First-principles data

| Compound | Space group | System | Method | Remark | Result |
|---|---|---|---|---|---|
| aqueous [Ce(C7H3NO4)(H2O)6]⁺ | - | capped square antiprismatic, doublet, ligand bound by 2 carboxyl O and 1 ring N; ligand, in any protonation state: dipicolinate | ωB97M-V/SMD//B3LYP-D4 with no outer waters | - | HOMO energy -8.707 eV; lowest virtual orbital energy ε_L (possibly a diffuse state) 0.264 eV; implicit solvation energy -530.6 kJ mol⁻¹; dipole moment about the center of mass 22.03 D |
| organosilicate glass (SiCOH) with one methyl group to each Si (modelled as Si22C22O33H66) | - | one NO molecule, at one cell's lowest site, centred 2.36 Å from the nearest atom of the undisturbed glass, closest contact O to H 2.67 Å | rev-vdW-DF2 on r2SCAN+rVV10 geometries | not checked against measurements; the glass is a bond-switching model; the search can miss sites where the gas takes an electron or reacts | E(host + dissolved gas) − E(host) − E(free gas) -0.26 eV |
| amorphous Ga-Zn-O with Ga:Zn = 1:5 | - | O atom (bonded to 4 Zn; 3.13 Å from the defect) at an O vacancy holding two H (charge 0; as two H on metals; the missing O was bonded to 4 Zn; nearest metals Zn at 2.0 Å, Zn at 2.1 Å, Zn at 2.4 Å, Zn at 2.8 Å and Zn at 2.9 Å) | r2SCAN meta-GGA | not checked against measurements; a learned potential made the glass; includes a lasting rearrangement of the glass; with the core hole its sign may differ | initial-state O 1s core-level binding energy shift relative to the O average in the defect-free film -0.07 eV; ΔE_B(O 1s, initial state) with respect to the same site in the defect-free cell -0.28 eV |
| cubic BAs | F-43m | As on B's site next to As on B's site, in its lowest form at each charge | HSE06 hybrid DFT | not checked against measurements | (+/0) CTL above the VBM 0.99 eV; pressure coefficient of the (+1/0) charge transition level with respect to the valence band edge -2 meV/GPa; pressure coefficient of E_C − ε(+1/0) -5 meV/GPa |
| wurtzite GaN | P63mc | In(Ga)-V(Ga) complex, charge -2, spin 1/2, about Cs symmetry, nucleus: In with 4 N at 2.07 to 2.17 Å, part of the defect, 2.07 Å from the atom with the most spin | r2SCAN on HSE06 geometries | - | C_Q(¹¹⁵In) 199 MHz; net spin within the atom's Voronoi cell -0.005 electrons |
| amorphous Ga-Zn-O with Ga:Zn = 5:1 | - | O atom (neighbours Ga at 1.85 Å (which has 4 O), Ga at 1.96 Å (4 O), Zn at 2.01 Å (4 O), Ga at 2.25 Å (5 O); 3.12 Å from the defect) at an O vacancy (charge +2; the missing O was bonded to 1 Ga and 2 Zn; nearest metals Ga at 2.3 Å, Zn at 2.9 Å, Ga at 2.9 Å, Zn at 2.9 Å and Ga at 3.3 Å), 1 eV broadening, energies calibrated against the measured ZnO peak | LAK with a full core hole on r2SCAN geometries | not checked against measurements; a learned potential made the glass | cross section at the 1st of 4 maxima in the O K-edge NEXAFS spectrum 1.36 Mb; maximum cross-section σ_max of O K-edge absorption peak 2 of 4 0.66 Mb; σ_abs at the 3rd of 4 O K-edge peaks 0.59 Mb; oxygen K-edge X-ray absorption cross section at peak 4 of 4 0.54 Mb |
| hydroxylated monoclinic ZrO2(-111) surface (4.5 bridging OH/nm²) | - | F atom (bonded to Xe) of intact adsorbed XeF2, at a coverage of 0.75/nm² | HSE06 ΔSCF on r2SCAN+rVV10 geometries | its lab check passed, but had no case like this; at best metastable, as a reacted form is lower; less sure, as electrons probably drifted into a level that the hole pulls down | F 1s binding energy (referenced to the vacuum level of the adsorbate-free surface, calibrated to one measured line) 690.01 eV |
| tetragonal SrTiO3 | - | Os(Ti) defect, spin state with total moment 3 μB for defect charge +1 and 2 μB for defect charge 0 | HISS | depends on the cell's size; may include a distortion of the host itself; such values missed their lab check | E(q = +1, R_eq of q = 0) − E(q = +1, R_eq of q = +1) 0.97 eV; S_HR in charge state +1, from the geometry of charge state 0 16; 1D effective phonon energy ħΩ, charge +1, +1/0 CCD 52 meV; E(q = 0, R_eq of q = +1) − E(q = 0, R_eq of q = 0) 0.96 eV; S_HR in charge state 0, from the geometry of charge state +1 15; 1D effective phonon energy ħΩ, charge 0, +1/0 CCD 53 meV |
| 3-atom gold cluster on the (111) surface of silicon, each top Si atom capped by one H | - | energetically lowest form found, including reactive binding to the surface | DFT (PBEsol) | the same calculation in r2SCAN+rVV10 missed its lab check; it reacts with the surface, and a lower structure may well be missing | energy per atom to break the cluster up completely into isolated adatoms on the surface 1.01 eV |
| Ga dangling bond with two As and one O back-bond near the Al2O3/Ga-terminated GaAs(001) interface | - | 0.8 Å into the GaAs from interface 1, the upper cation-terminated (001) face of GaAs against Al2O3, total charge 0, reaction: among the atoms of Ga-H + HF, a step that breaks Ga-H, Al-O, Al-O, O-Al and F-H and forms Ga-O, O-Al, O-Al, Al-F, Al-F, Al-O, Al-O and H-H | HSE06 hybrid DFT | one path at one site in one model; the start was held apart, and is no minimum; not checked against measurements | initial-state energy E_IS referenced to the isolated neutral passivated dangling bond and HF(g) 0.94 eV |
| clean NiSi(010) slab (Miller indices referred to the Pnma cell with b shortest) | - | F atom (in F4Ta; bonded to Ta; one of 3 alike) of reacted TaF5 (split into F4Ta (on Si) and F (on Si)), at a coverage of 0.89/nm² | r2SCAN on r2SCAN+rVV10 geometries | the thin slab distorts; the surface is metastable, as it has a lower form; other products may be lower | F Bader charge (ground state) -0.68 e; Bader charge of F with the core hole (hole charge included) -0.01 e; adsorbate's uptake of Bader electrons in response to core ionisation (overstates the charge transfer) 0.73 |
| amorphous indium gallium zinc oxide with an atomic ratio of In:Ga:Zn = 1:2:1 | - | Zn atom (bonded to 5 O; 3.04 Å from the defect) at an O vacancy holding one H (charge +1; as H on metal; the missing O was bonded to 1 In, 1 Ga and 1 Zn; nearest metals Ga at 1.8 Å, Zn at 2.3 Å, In at 2.6 Å, Ga at 3.2 Å and Zn at 3.3 Å) | LAK on r2SCAN geometries | such values missed their lab check; a learned potential made the glass | C_Q(⁶⁷Zn) 21.9 MHz |
| polar orthorhombic (Pca21) ZrO2 with Ga on 12.5% of the cation sites and compensating vacancies on 3.12% of the O sites | - | Zr28Ga4O62 SQS supercell, one configuration, matched to the polar phase's (001) plane at 0% biaxial strain, own lowest-energy orientation | r2SCAN+rVV10 | the best-oriented polar phase is strongly distorted | mean Bader charge on Ga atoms 2.00 e; mean Bader charge on Zr atoms 2.68 e; mean Bader charge on O atoms -1.34 e |
| α-cristobalite SiO2(101) with 4.9 single silanols per nm² | - | N atom (in a molecule with no bond to the surface; bonded to 2 H and C; accepting an H bond from O, donating an H bond to O) of intact adsorbed MeNH2, coverage 0.61 per nm² | r2SCAN ΔSCF on r2SCAN+rVV10 geometries | its lab check passed, but had no case like this | N 1s binding energy (referenced to the vacuum level of the adsorbate-free surface, calibrated to one measured line) 405.57 eV |
| W | Im-3m | ordered alloy with Mg on 1 of 16 W sites, neutral W15Mg cell of symmetry Pm-3m, in tension along [100], other stresses relaxed | r2SCAN meta-GGA | - | lateral strain ε_lat normal to the plane containing the load axis and [010] at 15% longitudinal tensile strain -4.5 %; lateral strain ε_lat normal to the plane containing the load axis and [010] at 17.5% longitudinal tensile strain -5.4 %; lateral strain ε_lat normal to the plane containing the load axis and [010] at 20% longitudinal tensile strain -6.4 % |
| Al–N bond oxidation in Al(OH)2(H2O)-NH2 (AlN cluster model) by aqueous Br2 | - | 3 additional explicit water molecules, 1 M etchant, stepwise oxidation | ωB97M-V/SMD//B3LYP-D4 | this method missed its lab check; the change with temperature is unreliable; the metal has fewer neighbors than in many solids, so may react far more easily than its film; the metal may hold too few waters; ωB97M-V's barriers on metals are below measured ones | largest free energy barrier at 80 °C measured from the reactants or any preceding minimum 111.6 kJ mol⁻¹; log10 of the Eyring rate constant per bond (s⁻¹) at 80 °C and 1 M etchant -3.6 |
| bixbyite In2O3 | - | Mg(In)-Si(In) complex, charge +1, spin 1/2, on the In site with 6 O at a mean 2.18 Å and the In site with 6 O at a mean 2.19 Å, about C1 symmetry, nucleus: O with 1 Mg at 2.13 Å and 2 In at 2.13 to 2.24 Å, with the most spin | DD-PBE0 on HSE06 geometries | a lower, rearranged state exists | ¹⁷O isotropic hyperfine coupling constant -47.8 MHz; ¹⁷O anisotropic HFCC A_aniso (A∥ = A_iso + 2A_aniso) -128 MHz; ¹⁷O NQCC -13.6 MHz; net spin within the atom's Voronoi cell 0.859 electrons |
| alpha-Al2O3 | - | C(O)-Mg(Al) complex, charge 0, spin 1/2, about C1 symmetry, nucleus: C with 1 O at 1.57 Å and 3 Al at 1.94 to 2.05 Å, part of the defect and with the most spin | r2SCAN on HSE06 geometries | in a test radical the isotropic part was over 25% off the all-electron value | A_iso(¹³C) 130 MHz; anisotropic ¹³C HFC A_aniso (A∥ = A_iso + 2A_aniso) 75.2 MHz |
| bare Pt(111) surface | - | ordered monolayer of the carboxylic acid C13H26O2 (R-COOH → RCOO* + ½ H2, R = dodecyl), molecules packed at 5 per nm², 1 to a cell | rev-vdW-DF2 | not checked against measurements | energy of reaction per attached molecule starting from the unfunctionalised substrate and the gas (negative if downhill) -1.15 eV; SAM formation energy per area vs the unfunctionalized surface and gas-phase precursor (favorable when negative) -5.7 eV/nm²; work function of the bare surface 5.98 eV |
| clean Rh(111) surface | - | Si atom (in C3H9Si; bonded to 3 C, and to Rh of the surface) of the adsorbed product of the step SiMe3(NMe2) → SiMe3* + NMe2*, at a coverage of 1.01/nm² | r2SCAN on r2SCAN+rVV10 geometries | the product may have lower forms | Si Bader charge (ground state) 2.44 e; Bader charge of Si with the core hole (hole charge included) 1.39 e; adsorbate's uptake of Bader electrons in response to core ionisation (overstates the charge transfer) 1.08 |
| polar orthorhombic (Pca21) Hf0.5Zr0.5O2 with Be on 3.12% of the cation sites and compensating vacancies on 1.56% of the O sites | - | ε = -2% (biaxial), (001) film, Zr16Hf15BeO63 SQS supercell, uniform P reversal, spacer and polar layers trading places | DFT-LDA | not checked against measurements | polarisation switching barrier 48.0 meV per formula unit; energy difference between the reversed and initial states at fixed dopant positions 14.6 meV per formula unit; P_s along c (ΔP/2) 54.6 μC cm⁻² |
| reaction Cu(acac)2(g) + HCOOH(g) → Cu(s) + Hacac(g) + CH3C(CH2)OH(g) + CH2CO(g) + CO2(g) | - | Hacac: acetylacetone (enol), acac: acetylacetonate | optB88-vdW//rev-vdW-DF2 | this method missed its lab check, putting depositions too far uphill | electronic energy of reaction 0.76 eV; Δ_rG at 200 °C, p_i = 1 bar for every gas -0.92 eV; Δ_rG at 300 °C, p_i = 1 bar for every gas -1.24 eV; Δ_rG at 400 °C, p_i = 1 bar for every gas -1.55 eV |
| bare Ru(0001) | - | band of the symmetric C-H stretch of CH3 bonded to Si (one mode per cell) at the reacting site after the step SiHMe3 → SiMe3* + H*, 1.0 nm² cell | rev-vdW-DF2 | not checked against measurements; the product may have lower forms | IR intensity per cell with the field normal to the surface 8.6 km/mol |
| 4H-SiC | P63mc | Mg(Si)-Sc(Si) complex, 4H polytype, charge 0, spin 3/2, on the hexagonal site of Si and the quasi-cubic site of Si, about Cs symmetry, nucleus: Mg with 4 C at 2.08 to 2.12 Å, part of the defect, 2.08 Å from the atom with the most spin | DD-PBE0 on HSE06 geometries | the ground state is unsure | magnesium-25 quadrupole coupling constant eQV_zz/h -4.19 MHz; net spin within the atom's Voronoi cell 0.128 electrons |